Relaxed structures from a DFT study of P on Ge's site next to a vacancy of Si in SiGe (F-43m)

They can include metastable forms and reference structures, such as a clean host or a free molecule. Learned potentials proposed many of the starting structures, and made any amorphous part.

A periodic cell (Ge107PSi107, charge -1, net moment 2 μB), relaxed in HSE06:
215
Lattice="-0.0001 0 -16.6403 16.6402 0 0.0001 0 -16.6402 0" pbc="T T T"
Ge 8.325 -13.874 -16.633
Ge 8.324 -8.315 -16.628
Ge 5.55 -5.541 -16.63
Ge 11.092 -5.526 -16.621
Ge 2.777 -2.767 -16.629
Ge 8.322 -2.77 -16.633
Ge 13.858 -2.766 -16.633
Ge 5.566 0 -16.621
Si 1.397 -15.253 -15.258
Si 12.492 -15.24 -15.271
Si 4.17 -12.483 -15.251
Si 9.712 -12.481 -15.253
Si 15.259 -12.473 -15.261
Si 1.39 -9.702 -15.253
Si 12.479 -9.695 -15.258
Si 15.249 -6.921 -15.251
Si 15.251 -1.38 -15.253
Si 6.966 -15.264 -15.218
Si 6.938 -9.709 -15.246
Si 4.161 -6.93 -15.247
Si 9.703 -6.913 -15.234
Si 1.383 -4.154 -15.246
Si 6.939 -4.153 -15.238
Si 12.468 -4.126 -15.218
Si 4.179 -1.388 -15.234
Si 9.709 -1.382 -15.244
Ge 13.872 -16.617 -13.874
Ge 0.015 -13.857 -13.877
Ge 5.556 -13.874 -13.86
Ge 11.115 -13.86 -13.874
Ge 2.783 -11.089 -13.868
Ge 8.325 -11.101 -13.86
Ge 13.875 -11.076 -13.877
Ge 0.003 -8.308 -13.868
Ge 5.555 -8.313 -13.86
Ge 11.092 -8.312 -13.863
Ge 2.778 -5.536 -13.86
Ge 13.858 -5.535 -13.86
Ge 16.631 -2.766 -13.86
Ge 2.78 0.001 -13.863
Ge 8.334 -5.508 -13.83
Ge 5.584 -2.758 -13.83
Ge 11.079 -2.731 -13.809
Ge 8.361 -0.013 -13.809
Si 4.172 -15.262 -12.472
Si 15.269 -15.24 -12.494
Si 1.397 -12.476 -12.481
Si 6.966 -12.516 -12.47
Si 12.492 -12.463 -12.494
Si 4.174 -9.71 -12.475
Si 9.707 -9.704 -12.478
Si 15.256 -9.695 -12.481
Si 1.382 -6.918 -12.475
Si 6.939 -6.919 -12.472
Si 12.47 -6.92 -12.472
Si 4.173 -4.152 -12.472
Si 15.216 -4.126 -12.47
Si 1.388 -1.384 -12.478
Si 9.828 -15.292 -12.442
Si 9.677 -4.089 -12.397
Si 7.003 -1.415 -12.397
Si 12.44 -1.263 -12.442
Ge 16.637 -16.638 -11.096
Ge 2.78 -13.87 -11.095
Ge 8.361 -13.925 -11.081
Ge 13.872 -13.86 -11.117
Ge 0 -11.091 -11.099
Ge 5.566 -11.113 -11.094
Ge 11.094 -11.095 -11.096
Ge 2.775 -8.317 -11.093
Ge 8.322 -8.314 -11.089
Ge 13.861 -8.312 -11.094
Ge 5.558 -5.534 -11.079
Ge 11.086 -5.524 -11.089
Ge 16.619 -5.526 -11.094
Ge 2.777 -2.769 -11.089
Ge 13.807 -2.731 -11.081
Ge 5.567 -0.005 -11.089
P 11.078 -0.013 -11.08
Ge 8.447 -2.644 -10.87
Si 12.44 -15.291 -9.83
Si 1.388 -15.256 -9.709
Si 7.002 -15.336 -9.68
Si 4.179 -12.499 -9.706
Si 9.709 -12.49 -9.711
Si 15.251 -12.481 -9.714
Si 1.385 -9.706 -9.708
Si 6.936 -9.709 -9.707
Si 12.476 -9.704 -9.709
Si 4.162 -6.93 -9.704
Si 9.7 -6.918 -9.702
Si 15.232 -6.913 -9.705
Si 1.382 -4.155 -9.707
Si 6.956 -4.136 -9.706
Si 12.396 -4.09 -9.68
Si 4.173 -1.391 -9.702
Si 15.242 -1.382 -9.711
Ge 11.079 -13.925 -8.363
Ge 10.871 -2.647 -8.448
Ge 8.445 -0.221 -8.448
Ge 13.807 -0.012 -8.363
Ge 5.583 -13.903 -8.336
Ge 16.631 -13.874 -8.327
Ge 2.777 -11.105 -8.327
Ge 8.322 -11.101 -8.324
Ge 13.858 -11.101 -8.327
Ge 5.542 -8.326 -8.319
Ge 11.087 -8.314 -8.324
Ge 16.627 -8.315 -8.326
Ge 2.765 -5.549 -8.319
Ge 8.304 -5.545 -8.306
Ge 13.829 -5.508 -8.336
Ge 5.546 -2.788 -8.306
Ge 16.631 -2.77 -8.324
Ge 2.777 -0.005 -8.324
Si 9.677 -15.337 -7.005
Si 15.216 -15.264 -6.968
Si 12.468 -12.516 -6.968
Si 9.703 -4.136 -6.958
Si 6.955 -1.388 -6.958
Si 12.395 -1.414 -7.005
Si 4.173 -15.262 -6.941
Si 1.383 -12.488 -6.94
Si 6.939 -12.496 -6.941
Si 4.157 -9.716 -6.935
Si 9.705 -9.709 -6.938
Si 15.244 -9.709 -6.94
Si 1.376 -6.935 -6.935
Si 6.928 -6.942 -6.93
Si 12.47 -6.919 -6.941
Si 4.15 -4.164 -6.93
Si 15.236 -4.153 -6.941
Si 1.382 -1.386 -6.938
Ge 2.778 -13.874 -5.557
Ge 8.334 -13.903 -5.585
Ge 13.858 -13.874 -5.558
Ge 5.55 -11.104 -5.552
Ge 11.092 -11.113 -5.568
Ge 16.638 -11.094 -5.555
Ge 13.858 -8.313 -5.557
Ge 11.077 -5.534 -5.559
Ge 16.628 -5.541 -5.552
Ge 13.828 -2.758 -5.585
Ge 5.557 -0.015 -5.56
Ge 11.087 -0.005 -5.57
Ge 16.619 0 -5.568
Ge 2.77 -8.322 -5.55
Ge 8.317 -8.327 -5.544
Ge 5.541 -5.551 -5.543
Ge 2.765 -2.774 -5.544
Ge 8.304 -2.787 -5.548
Si 1.382 -15.258 -4.176
Si 6.939 -15.262 -4.175
Si 12.47 -15.262 -4.174
Si 4.161 -12.487 -4.163
Si 9.703 -12.499 -4.181
Si 15.249 -12.483 -4.172
Si 1.383 -9.708 -4.163
Si 6.933 -9.716 -4.159
Si 12.473 -9.71 -4.175
Si 4.156 -6.936 -4.158
Si 9.702 -6.93 -4.164
Si 15.245 -6.93 -4.163
Si 1.376 -4.159 -4.159
Si 6.928 -4.164 -4.152
Si 12.47 -4.152 -4.175
Si 4.162 -1.389 -4.164
Si 9.7 -1.391 -4.175
Si 15.232 -1.388 -4.181
Ge 0.003 -13.866 -2.785
Ge 5.555 -13.874 -2.78
Ge 11.092 -13.87 -2.782
Ge 2.776 -11.094 -2.778
Ge 8.325 -11.105 -2.779
Ge 13.866 -11.089 -2.785
Ge 5.548 -8.322 -2.771
Ge 11.091 -8.317 -2.776
Ge 16.638 -8.316 -2.778
Ge 2.77 -5.544 -2.771
Ge 8.317 -5.549 -2.767
Ge 13.858 -5.536 -2.78
Ge 5.542 -2.774 -2.767
Ge 11.087 -2.769 -2.779
Ge 16.627 -2.767 -2.779
Ge 2.775 -0.001 -2.777
Ge 8.322 -0.005 -2.779
Ge 13.861 0.001 -2.782
Si 4.174 -15.258 -1.384
Si 9.707 -15.256 -1.39
Si 15.256 -15.253 -1.399
Si 1.39 -12.481 -1.392
Si 6.938 -12.488 -1.385
Si 12.479 -12.476 -1.399
Si 4.161 -9.708 -1.385
Si 9.706 -9.706 -1.387
Si 15.251 -9.702 -1.392
Si 1.383 -6.93 -1.385
Si 6.933 -6.935 -1.378
Si 12.473 -6.918 -1.384
Si 4.157 -4.159 -1.378
Si 9.705 -4.155 -1.384
Si 15.244 -4.154 -1.385
Si 1.385 -1.386 -1.387
Si 6.936 -1.386 -1.384
Si 12.476 -1.384 -1.39
Ge 0 -16.635 -0.002
Ge 11.094 -16.638 0.002
Ge 2.783 -13.866 -0.005
Ge 13.875 -13.857 -0.017
Ge 0.004 -11.087 -0.006
Ge 5.553 -11.094 0
Ge 11.097 -11.091 -0.002
Ge 2.776 -8.316 0.001
Ge 13.866 -8.308 -0.004
Ge 16.638 -5.539 0.001
